Computed values

WNbAl₁₀ (P312, trigonal), uniaxial strain ∥ [0001]: -3%
functional: GGA-PBEsol
remark: doubtful
density of states N(E) averaged over approximately EF ± 0.4 eV: 0.299 states/eV per atom